First-principles data

[HSE06] SrZnPoO (#186): calculated Eg (direct) = 1.63 eV, calculated band gap in the presence of spin-orbit coupling = 0.82 eV, calculated minimum direct band gap with spin-orbit coupling = 0.82 eV
[r2SCAN+rVV10] Sr3Th2HfP6 (#12): average electron effective mass = 0.26 m_0
[HSE06] Rb2NpZrO6 (#225): calculated Eg (direct) = 3.59 eV
[HSE06] Bi2W2O9 (#60): calculated Eg (direct) = 3.64 eV, calculated band gap in the presence of spin-orbit coupling = 3.51 eV, calculated minimum direct band gap with spin-orbit coupling = 3.57 eV [measured: Bi2W2O9 (aurivillius-like): band gap = 3.0 eV]
[r²SCAN] Sm5Ru19P12 (#189): distance between the nearest ruthenium and phosphorus atoms = 2.26 Å, distance between the nearest samarium and phosphorus atoms = 2.99 Å, distance between the nearest samarium and ruthenium atoms = 3.04 Å
[r²SCAN] Sc3Se2S (Immm): ⟨q_Bader⟩(Sc) = 1.59 e, ⟨q_Bader⟩(Se) = -1.50 e, ⟨q_Bader⟩(S) = -1.77 e
[r2SCAN+U] Tl4AcNp3O12 (#12): average volume per atom = 17.0 Å3/atom
[r²SCAN] NiRh5Ga6 (C2/m): ⟨q_Bader⟩(Ni) = -0.22 e, ⟨q_Bader⟩(Rh) = -0.69 e, ⟨q_Bader⟩(Ga) = 0.61 e
[r²SCAN] Ca2Pt6B (Fm-3m): formation enthalpy = -0.81 eV atom⁻¹
[r²SCAN] SrPd2ZnAl (I-4m2): formation enthalpy = -0.65 eV atom⁻¹
[r2SCAN+rVV10] La2AsP (#166): bulk-to-shear modulus ratio = 1.61, vl = 4.95 km s⁻¹, transverse speed of sound = 2.89 km s⁻¹, mean sound velocity vm = 3.20 km s⁻¹, θD = 312 K, minimum lattice thermal conductivity κ_min = 0.64 W/m-K
[r²SCAN] MgZn2WO6 (#146): stiffness coefficient c15 = 1.3 GPa
[r²SCAN] Nb8Zn (#139): average volume per atom = 17.6 Å3/atom
[r²SCAN] La2Au2Sn (P4/mbm): distance between nearest gold atoms = 2.86 Å, distance between the nearest lanthanum and gold atoms = 3.06 Å, distance between the nearest gold and tin atoms = 3.22 Å
[r2SCAN+rVV10] K2CeSc2Se6 (C2/m): n(K 3p) per atom summed over filled states = 6.0, DOS-weighted average of E − E_VBM over occupied K 3p states = -13.19 eV, n(Ce 5d) per atom summed over filled states = 2.2, n(Ce 4f) per atom summed over filled states = 1.0, DOS-weighted average of E − E_VBM over occupied Ce 4f states = -0.65 eV, n(Sc 3d) per atom summed over filled states = 1.6
[r2SCAN+rVV10] C9H14GdN3O10 (#2): formation enthalpy = -0.91 eV atom⁻¹
[r²SCAN] Co3CrSe4 (#215): n(Co 3d) per atom summed over filled states = 7.6, DOS-weighted average of E − E_VBM over occupied Co 3d states = -2.57 eV, n(Cr 3d) per atom summed over filled states = 5.1, DOS-weighted average of E − E_VBM over occupied Cr 3d states = -2.22 eV, n(Se 4p) per atom summed over filled states = 4.6, DOS-weighted average of E − E_VBM over occupied Se 4p states = -3.76 eV
[r²SCAN] LaYPd3 (#63): unscreened intraband plasma energy = 3.15 eV, smallest principal Drude plasma energy ħω_p = 2.55 eV, energy of the lowest-lying plasmon = 10.25 eV, solar-weighted absorptance of an optically thick sample = 47 %, visible light transmission (VLT) through a 10 nm film = 27 %, spectral width of the hyperbolic regime = 0.00 eV
[r2SCAN+rVV10] Sr2ZnBiSb (P21/m): volume-specific absorption cross-section σ_abs/V of a small sphere in H₂O (400–700 nm) = 9.2 μm²/μm³, volume-specific absorption cross-section σ_abs/V of a small sphere in H₂O (700–1350 nm) = 2.1 μm²/μm³
[r²SCAN] BiAl2SbO8 (#65), Mössbauer signal from 121Sb nuclei: isomer shift at Sb nuclei (InSb standard) = 8.45 mm/s, antimony nuclear quadrupole coupling e²Qq = 3.40 mm/s, EFG Vzz (Sb) = -7.75 ×10²¹ V/m², EFG asymmetry parameter η at the Sb site = 0.46
[r²SCAN] Ca7Ag2Au2 (#44): stiffness coefficient c11 = 45.4 GPa, stiffness coefficient c12 = 32.6 GPa, stiffness coefficient c13 = 31.2 GPa, stiffness coefficient c22 = 48.6 GPa, stiffness coefficient c23 = 21.3 GPa, stiffness coefficient c33 = 49.4 GPa
[r²SCAN] V3SiC (#62): rigidity modulus = 139 GPa, modulus of elasticity = 346 GPa, Poisson's ratio (μ) = 0.25, crystal density = 5.63 g/cm3, hydrostatic bulk modulus = 228 GPa, universal anisotropy index A^U = 0.29
[r2SCAN+rVV10 shifted to the HSE06 gap] NH4BeCl3 (P1): index of refraction at 589 nm along a principal axis tilted 34° from b = 1.67, principal refractive index at 589 nm (52° from a) = 1.68, principal refractive index at 589 nm (40° from a) = 1.69
[r²SCAN] VRh6Ge (#123): CIELAB lightness L* = 89, redness (a*) = -1, CIELAB yellow-blue coordinate b* = 1, CIELAB chroma C* = 1
[r²SCAN] Cu2HfSi (#63): Hf NQCC (absolute value) = 621 MHz, highest-frequency Hf NQR line = 125 MHz, EFG Vzz (Si) = 3.59 ×10²¹ V/m², EFG asymmetry parameter η at the Si site = 0.58
[r²SCAN] GdNi3 (R-3m): imaginary part of the dielectric constant due to interband transitions at 0.5 eV = 77, imaginary part of the dielectric constant due to interband transitions at 0.75 eV = 59, imaginary part of the dielectric constant due to interband transitions at 1 eV = 49, imaginary part of the dielectric constant due to interband transitions at 1.25 eV = 38, imaginary part of the dielectric constant due to interband transitions at 1.5 eV = 34, imaginary part of the dielectric constant due to interband transitions at 2 eV = 25
[r2SCAN+rVV10] CsRb2SbI6 (R3): distance between the nearest antimony and iodine atoms = 3.01 Å, distance between the nearest rubidium and iodine atoms = 3.60 Å, distance between the nearest cesium and iodine atoms = 3.66 Å
[r2SCAN+rVV10 shifted to the HSE06 gap] C14H20N6O8S2Zn (#2): refractive index in the long-wavelength limit = 1.86, high-frequency relative permittivity = 3.44, refractive index n (λ = 589 nm) = 1.98, static electronic birefringence = 0.565, Δn(589 nm) = 0.798, photon energy at which the direct absorption coefficient reaches 1 μm⁻¹ = 2.87 eV
[r2SCAN+rVV10] C8H24Ge4MnN2S10 (#82): distance between the nearest hydrogen and carbon atoms = 1.09 Å, distance between the nearest nitrogen and carbon atoms = 1.49 Å, distance between the nearest germanium and sulfur atoms = 2.16 Å, distance between the nearest manganese and sulfur atoms = 2.42 Å
[HSE06] EuSn(PO4)2 (#12): calculated Eg (direct) = 2.02 eV
[r2SCAN+U] Pb2Cu(PO4)2 (C2/m): ΔE_hull = 5 meV/atom, crystal density = 5.79 g/cm3, formation enthalpy with spin-orbit coupling = -1.974 eV atom⁻¹
[r²SCAN] V5MoGe2 (#115): CIELAB lightness L* = 82, redness (a*) = -1, CIELAB yellow-blue coordinate b* = 2, CIELAB chroma C* = 2